DFT results

Q: What does r2SCAN+rVV10 give for the δ-ZnCl2(100)/cubic BaS(100) interface?
A: The work of separation is 0.789 J/m², the shortest distance across is 2.22 Å and the interface dipole is 1.82 eV.

Task: estimate the r2SCAN+rVV10 result for the orthorhombic SrSn(010)/fluorite CaF2(111) interface.
Answer: shortest distance across 2.47 Å and interface dipole 0.355 eV